Calculated properties

HSE06 on r2SCAN+rVV10 geometries run on free-standing (001) slab of monoclinic (P21/c) HfO₂ with 6 cation layers, 1 O replaced by 2 Cl apiece on each surface per 26 Å² cell (remark: not checked against measurements) finished: surface energy γ (mean of both faces, relative to the crystal and free HCl and H2O at 0 K) = 0.8 J m-2, energy with respect to the bulk monoclinic (P21/c) phase and isolated HCl and H₂O molecules at 0 K = 208.6 meV per cation, substitution energy per O replaced with 2 Cl, relative to the clean slab, with HCl as reactant and H₂O as by-product (negative if exothermic) = -1.401 eV, magnitude of the vacuum potential step across the slab = 0.00 eV, change in ionization potential relative to the bare film (from the bulk VBM, averaged over both surfaces) = 0.62 eV
PBEsol on r2SCAN+rVV10 geometries run on free-standing (110) slab of monoclinic (P21/c) Hf₀.₅Zr₀.₅O₂ with 8 cation layers, Hf and Zr ordered on alternate planes, bare 2×1 slab (remark: not checked against measurements) finished: surface energy γ (mean of both faces) = 1.4 J m-2, energy with respect to the bulk monoclinic (P21/c) phase = 432.3 meV per cation, parent bulk phase energy with the monoclinic (P21/c) bulk set to zero = 0.1 meV per cation, magnitude of the vacuum potential step across the slab = 0.04 eV
PBEsol on r2SCAN+rVV10 geometries run on slab model of the orthorhombic Pca21 ZrO₂ (010) surface (free-standing, 6 cation layers), c as the polar axis, uptake of 3 H₂O per surface in a 27 Å² cell (remark: the same calculation in r2SCAN+rVV10 missed its lab check) finished: surface energy γ (mean of both faces, relative to the crystal and free H2O at 0 K) = -0.6 J m-2, total-energy change on adsorption per H₂O added to the pristine slab (negative if stabilizing) = -1.268 eV